an adlayer of OH on Ni/Si-terminated NiSi(010) (axes b < a < c), 1.16 nm² cell / rev-vdW-DF2 (remark: at best metastable in rev-vdW-DF2; lies above a mixture of thinner and denser layers in rev-vdW-DF2) / work function at a coverage of 7.8 per nm²: 4.90 eV / layer-averaged Bader charge of the adsorbates at a surface density of 7.8 nm⁻²: -0.77 e
atomic boron adsorbed as a layer on Pt(111), 1.29 nm² surface supercell / rev-vdW-DF2 (remark: the surface itself rearranges; may be far too high, as forms that rebuild the surface were set aside) / work function at a coverage of 7.0 per nm²: 5.67 eV / layer-averaged Bader charge of the adsorbates at a surface density of 7.0 nm⁻²: 0.57 e / work function at a coverage of 9.3 per nm²: 5.38 eV / layer-averaged Bader charge of the adsorbates at a surface density of 9.3 nm⁻²: 0.60 e / work function at a coverage of 14.8 per nm²: 5.42 eV / layer-averaged Bader charge of the adsorbates at a surface density of 14.8 nm⁻²: 0.35 e
an adlayer of CH3 on Al-terminated RuAl(100), 1.07 nm² cell / rev-vdW-DF2 (remark: at best metastable in rev-vdW-DF2; a forced packing, past saturation) / work function at a coverage of 13.0 per nm²: 4.73 eV / layer-averaged Bader charge of the adsorbates at a surface density of 13.0 nm⁻²: -0.68 e
hexagonal Os (P6<sub>3</sub>/mmc), freestanding (10-10) thin film (t = 1.19 nm), 10 atomic planes, both surfaces ending in Os 0.79 Å above the adjacent plane as cut / PBEsol on rescaled r2SCAN geometries (remark: this method missed its lab check on elements' work functions) / electron work function: 5.20 eV
pseudomorphic rhenium on molybdenum (100), 3 ML / r2SCAN+rVV10 (remark: the slab's magnetism may be an artefact) / work function, φ: 4.30 eV / closest film–substrate contact to Mo, first film layer: 2.67 Å / Bader charge per atom in the first layer: -0.36 e / top-layer spin magnetic moment per atom (Hirshfeld, absolute value): 0.01 μ_B / d-band centre of the outermost atomic layer, referenced to the Fermi energy: -1.13 eV
layer of F adatoms on the (100) surface of CoSi with mixed Co-Si termination, 1.17 nm² surface supercell / rev-vdW-DF2 / work function at a coverage of 0.9 per nm²: 5.03 eV / layer-averaged Bader charge of the adsorbates at a surface density of 0.9 nm⁻²: -0.86 e / work function at a coverage of 2.6 per nm²: 5.53 eV / layer-averaged Bader charge of the adsorbates at a surface density of 2.6 nm⁻²: -0.86 e / work function at a coverage of 5.1 per nm²: 6.36 eV / layer-averaged Bader charge of the adsorbates at a surface density of 5.1 nm⁻²: -0.85 e
cubic Rh (Fm-3m), freestanding 0.64-nm-diameter nanowire oriented along the [100] direction, 9-atom repeat unit / RPBE on rescaled r2SCAN geometries (remark: this method missed its lab check on elements' work functions) / electron work function: 4.35 eV
Ag (Fm-3m), free-standing 1.03 nm diameter [110] nanowire, 14 atoms per repeat / r2SCAN meta-GGA (remark: this method missed its lab check on elements' work functions) / electron work function: 4.18 eV